Simulation summary

Task: estimate the LDA result for the (10-11) facet of PtCu4 [R-3m] (film 4.5 angstroms in thickness).
Answer: mean distance to the closest neighbouring atom 2.403 angstrom, slab thickness between the outermost nuclei 3.563 angstrom and minimum nearest-neighbour distance 2.354 angstrom

Q: What does r2SCAN give for the (10-10) surface of Zr2TaC3 [P-3m1] (8.4 Å film)?
A: The mean distance to the closest neighbouring atom is 2.165 angstrom, the slab thickness between the outermost nuclei is 7.204 angstrom and the minimum nearest-neighbour distance is 2.060 angstrom.

Task: estimate the r2SCAN result for the (11-20) surface of TaNbC2 [R-3m] (6.3 Å film).
Answer: mean distance to the closest neighbouring atom 2.111 angstrom, slab thickness between the outermost nuclei 4.704 angstrom and minimum nearest-neighbour distance 2.059 angstrom

Task: estimate the PBEsol result for the (100) facet of ordered Ga0.25Al0.75N [Pmn21] (film 7.8 angstroms in thickness).
Answer: mean distance to the closest neighbouring atom 1.849 angstrom, slab thickness between the outermost nuclei 6.398 angstrom and minimum nearest-neighbour distance 1.790 angstrom

Q: What does PBEsol give for the (101) facet of HfTaO4 [P4/mmm] (film 8.6 angstroms in thickness)?
A: The mean distance to the closest neighbouring atom is 2.110 angstrom, the slab thickness between the outermost nuclei is 7.390 angstrom and the minimum nearest-neighbour distance is 2.056 angstrom.

Task: estimate the PBE result for the (110) facet of cubic VFeSb (film 8.2 angstroms in thickness) (remark: doubtful).
Answer: mean distance to the closest neighbouring atom 2.406 angstrom, slab thickness between the outermost nuclei 6.667 angstrom and minimum nearest-neighbour distance 2.318 angstrom

Q: What does PBEsol give for the (110) facet of VNiP [F-43m] (film 3.8 angstroms in thickness)?
A: The mean distance to the closest neighbouring atom is 2.277 angstrom, the slab thickness between the outermost nuclei is 1.941 angstrom and the minimum nearest-neighbour distance is 2.275 angstrom.

Q: What does PBEsol give for the (100) facet of ordered Ta0.25Nb0.75O2 [Cmmm] (film 6.9 angstroms in thickness)?
A: The mean distance to the closest neighbouring atom is 1.954 angstrom, the slab thickness between the outermost nuclei is 6.503 angstrom and the minimum nearest-neighbour distance is 1.868 angstrom.